- melt-quenched amorphous InGaZnO$_4$ (quench rate 270 K/ps), Ga atom (bonded to 4 O; 3.96 Å from the defect) at interstitial H (charge -1; as a hydroxyl; nearest metals Zn at 2.5 Å, Ga at 2.8 Å, In at 2.9 Å, Zn at 3.0 Å and Ga at 3.1 Å): DFT (r2SCAN) (remark: not checked against measurements; a learned potential made the glass; metals trap two of the electrons, and in HSE06 such forms are almost never as stable as charge +1; includes a lasting rearrangement of the glass; without the cell's charged background, about 0.2 eV higher per unit of positive charge; with the core hole its sign may differ) initial-state Ga 1s binding energy relative to the average for gallium in the defect-free film -0.42 eV, Ga 1s BE shift (initial state only, same atom, defective minus pristine) -0.20 eV